DFT results

At the DFT (LDA) level, NbWMo2S8 (#25) (remark: doubtful: it includes the strain energy of another functional's geometry) shows an energy relative to the composition-weighted average of WMoS4 and NbMoS4 in their Pmmn forms of 1.569 meV/atom.